| crystal | symmetry | functional | remark | result | measured |
|---|---|---|---|---|---|
| Ti6Al2O | No. 225 | r2SCAN meta-GGA | - | density 4.380 g/cm³; mean nearest-neighbor separation 2.286 Å; lattice parameter a 8.151 Å; average nearest-neighbor distance at the 12-coordinate Al site 2.883 Å | - |
| Au3CoNi2O6 | C2/m | r2SCAN meta-GGA | not the ground state | density 10.61 g/cm³; mean nearest-neighbor separation 1.953 Å; lattice parameter a 5.097 Å; unit cell dimension b 8.796 Å; cell parameter along the c axis 6.257 Å; lattice angle β of the conventional cell 105.6 degrees | - |
| Ir | No. 166 | r2SCAN meta-GGA | - | density 22.41 g/cm³; mean nearest-neighbor separation 2.707 Å; lattice parameter a 2.721 Å; cell parameter along the c axis 19.99 Å; average nearest-neighbor distance at the 12-coordinate Ir site 2.721 Å | Ir (Fm-3m): density 22420 kg/m³ (at STP) |
| Ni3In2Sn | R32 | r2SCAN meta-GGA | - | density 8.443 g/cm³; mean nearest-neighbor separation 2.551 Å; lattice parameter a 6.871 Å; cell parameter along the c axis 15.14 Å; mean interatomic distance between tin and its 6 nearest neighbouring atoms 2.593 Å; mean interatomic distance between indium and its 6 nearest neighbouring atoms 2.626 Å | - |